Simulation summary

amorphous SiO2 with a surface OH density of 4.1 nm⁻², reaction O-H* + SiH(NMe2)3 → O-Si(NMe2)3* + H2 (first ligand exchange), cell area 1.45 nm²
functional: RPBE//r2SCAN+rVV10
remark: not checked against measurements; one patch of a glass that a learned potential made
pre-reaction adsorption energy (negative = energetically favorable): 0.17 eV
energy of the separated products relative to the separated reactants: -0.51 eV
energy of the separated products relative to the separated reactants for the best site identified: -0.81 eV
reaction energy ΔE from non-interacting reactants to adsorbed products, desorption not included: -0.01 eV

beta-trisilicon tetranitride [P6_3/m, hexagonal], P(Si)-C(Si) complex, spin-1/2 center with charge 0 and roughly C1 symmetry
functional: DFT-HSE06
sum of C atomic spin populations: 0.65 electrons
sum of N atomic spin populations: 0.20 electrons
sum of P atomic spin populations: 0.01 electrons
sum of Si atomic spin populations: 0.14 electrons

H atom transfer from adsorbed AlHI2 to the Al-terminated θ-CuAl2(001) surface, leaving AlI2*
functional: harmonic transition-state theory on r2SCAN+rVV10//rev-vdW-DF2
remark: the same calculation in rev-vdW-DF2 missed its lab check on barriers
lg(k_fwd/s⁻¹) at 200 °C: 6.1
lg(k_fwd/s⁻¹) at 300 °C: 7.3
lg(k_fwd/s⁻¹) at 400 °C: 8.2
log10 of the reverse rate constant in s⁻¹ at 300 °C, per site at unit coverages: 8.6
log10 of the reactive sticking coefficient at 300 °C: 0.0

amorphous Al2O3 with 7.2 OH per nm², full inhibitor layer of isopropanol (bound by iPrOH + OH* → C3H7O* + H2O), 1.11 nm² cell, 3.6 molecules per nm²
functional: rev-vdW-DF2//r2SCAN+rVV10
remark: r2SCAN+rVV10 missed its lab check on layers' densities and losses; one patch of a glass that a learned potential made; the slab has a lower form
mean per-molecule reaction energy (ΔE): -0.21 eV
reaction energy of re-inserting the least stable molecule into the layer: -0.13 eV